Calculated properties

[HSE06] Al3NAs2 [I-4m2]: calculated E_g = 0.98 eV
[LDA] InNi2F8 [C2/m], on the lattice of Pd2InF8: calculated E_g = 0.00 eV
[HSE06] HfK2F4BrCl [Cm], at 1.5 GPa: calculated E_g = 6.69 eV
[PBEsol] IrCrTa2 [P4/mmm], -1.2% biaxial strain in the (001) plane: calculated E_g = 0.00 eV
[HSE06] Cd2MgS3 [Cmc21]: calculated E_g = 2.97 eV
[PBEsol] ordered WGe0.5Si0.5 [Fm-3m]: calculated E_g = 0.00 eV
[mBJ] BiGaO4 [Cmmm], on the lattice of InBiO4: calculated E_g = 0.00 eV
[PBE0] BiCdCaK2Sb [I212121]: calculated E_g = 1.57 eV